hcp Co (space group P63/mmc), C migration by the interstitial mechanism, path: the lowest for long-range travel within one plane; RPBE (remark: this method missed its lab check); migration volume (positive if pressure raises the barrier): 1.8 Å³; rate of change of the diffusion barrier with equibiaxial tensile strain in the (001) plane: 40 meV/%; (∂Em/∂ε)_min over orientations, uniaxial stress along [100], tension positive: -25 meV/%; maximum strain derivative of the migration barrier over orientations, uniaxial stress along [100] (tensile strain positive): 30 meV/%
the aqueous cleavage of the Ge-O bond of Ge(OH)F2-OGe(OH)3 (a cluster model of GeO2) by H2O2 (keeping its O-O bond), 3 further explicit waters, etchant at 1 mol/L, associative path; ωB97M-V/SMD//B3LYP-D4 (remark: this method missed its lab check); electronic energy of the pre-reaction complex with respect to the separated reactants: -57.3 kJ/mol; Eel(TS1, Ge-O formation) − Eel(separated reactants): -50.2 kJ/mol; electronic energy ΔE of the first intermediate (an adduct) with the separated reactants as zero: -84.4 kJ/mol; electronic energy of the second transition state (formation of the Ge–O bond) with respect to the isolated reactants: -60.1 kJ/mol; electronic energy of the second intermediate (adduct) relative to the isolated reactants: -66.4 kJ/mol; TS3 electronic energy (H transfer, vs. free reactants): -54.9 kJ/mol
breakup of surface-bound CHOH into an adsorbed COH fragment and one hydrogen adatom on the scandium/silicon-terminated (010) face of ScSi (c the shortest axis, b the longest); r2SCAN+rVV10//rev-vdW-DF2 (remark: not checked against measurements; the program warned about an electronic state); reaction energy at infinite separation of the adsorbed species: 0.08 eV
Ni3Sn (space group Pmmn), (111) top surface, current in that plane and perpendicular to [10-1], single crystal with fully diffuse surfaces, with the a axis shorter than b; r2SCAN + a Boltzmann size-effect model (remark: not checked against measurements; its bulk resistivity comes from a calculation that missed its lab check); square-wire resistivity at 295 K and 5 nm linewidth: 36.0 μΩ·cm; square-wire resistivity at 295 K and 10 nm linewidth: 22.0 μΩ·cm; square-wire resistivity at 295 K and 20 nm linewidth: 15.1 μΩ·cm
orthorhombic scandium monogermanide (ScGe) (space group Cmcm); RPBE + Boltzmann transport (remark: the same calculation in r2SCAN missed its lab check); phonon-limited electron mean free path at 295 K along the a axis, calculated as ρλ divided by the phonon-limited resistivity: 7.64 nm; b-axis electron mean free path at 295 K, ρλ/ρph: 8.44 nm; phonon-limited electron mean free path at 295 K along the c axis, calculated as ρλ divided by the phonon-limited resistivity: 6.40 nm; current-weighted electron MFP along a at 295 K: 7.84 nm; current-weighted electron MFP along b at 295 K: 8.64 nm; current-weighted electron mean free path along the c axis at 295 K: 7.03 nm
a-InGaZnO4 (cooling rate 3 K/ps), Zn atom (bonded to 4 O at 1.88 to 2.16 Å), sample 7, generated by quenching, no defect introduced; DFT (r2SCAN) (remark: such values missed their lab check; a learned potential made the glass; the sign means little, as η is near 1); QCC C_Q for Zn-67: 29.1 MHz; η (EFG): 0.99
one He atom on free-standing monolayer 1H-WS2 with two S vacancies, one in each face and as close as they can be, bound by physisorption; r2SCAN+rVV10; out-of-plane distance from the sheet's midplane: 3.90 Å; lateral offset from the center of the defect: 0.08 Å; q_Bader(He): -0.01 e; distance from the guest He to the nearest W atom in the sheet: 4.21 Å; distance from the guest He to the nearest S atom in the sheet: 3.80 Å; maximum atomic displacement in the sheet: 0.00 Å
hydroxylated monoclinic-phase HfO2 (-111), OH site density 2.3 per nm² terminal plus 2.3 per nm² bridging, reaction O-H* + Hf(MeCp)2Me(OMe) → O-Hf(MeCp)Me(OMe)* + MeCpH (first ligand exchange), 1.31 nm² supercell; r2SCAN+rVV10 (remark: not checked against measurements); energy of adsorption before reaction, with negative values for bound states: -1.59 eV; energy change on going from the separated reactants to the separated products: -1.73 eV; energy of reaction from isolated reactants to isolated products, at the best site identified: -2.22 eV; reaction energy from separated reactants to adsorbed products, before desorption: -2.26 eV; product desorption energy: 0.54 eV
cubic Y2O3 (space group Ia-3), W on Y's site, on the 8a site with 6 O neighbours at a mean 2.28 Å; r2SCAN with HSE06 band edges (remark: spin-orbit coupling matters here, and is left out; less sure for a partly filled d or f shell; the carriers may be the host's own; a charge may not be stable; the host's gap may be too narrow); acceptor level (0/−) above Ev: 5.43 eV; acceptor level (0/−) below Ec: 0.22 eV
one W atom on a free-standing 1H-TaS2 sheet with an O impurity on one S site of the upper surface; RPBE on rev-vdW-DF2 geometries (remark: not checked against measurements); Ea for penetration of the sheet from above, from the landing site: 2.76 eV; activation energy for passing through the sheet from below, starting from the landing site: 2.99 eV
reaction Ni(tmeda)Cl2* → Ni(CH3N(CH2)CH2CH2N(CH3)CH3)Cl2* + H* on Al/Ni-terminated NiAl(110) precovered with 6.1 Cl per nm², 1.64 nm² cell, tmeda: tetramethylethylenediamine; RPBE//rev-vdW-DF2 (remark: the search may have missed a lower arrangement of the layer; the barrier may be too low, as DFT didn't follow the whole path; may be bound too weakly, as this method favours another spin); ETS − EIS, with the adsorbed reactant as initial state: 1.46 eV; ΔETS relative to the clean surface (gas-phase reference for both): -0.09 eV
perovskite SrTiO3 with 2 Al for Ti and 1 O vacancy in 8 formula units, lowest arrangement found, stress-free, space group Amm2, pseudocubic axes a ≤ b ≤ c; DFT (LDA) (remark: not checked against measurements; the cell is polar, so this may be a frozen ferroelectric's response; omits the quantum motion that keeps real SrTiO3 non-polar; includes local shifts around the defects); ionic polarisation using formal charges: 1.3 μC cm⁻²